We ran HSE on an extra oxygen atom in an interstitial position near the SiO2/SiC(11-20) boundary (4H polytype) (interface 2, site 7.4 Å inside 4H-SiC, bonding (1C, 2Si) at +2 and 4Si at -2) (remark: one site in one model; this method missed its lab check) and found that its defect effective U parameter centered on charge state +1 is 0.55 eV and its defect effective U parameter centered on charge state 0 is 3.26 eV.